Simulation summary

Q: What does HSE06 hybrid DFT give for the (11$\bar{2}$0) surface of Ag2 Bi1 P1 Sr2 in P3m1 (4.6 Å thick)?
A: The CBM depth below vacuum is 2.43 eV.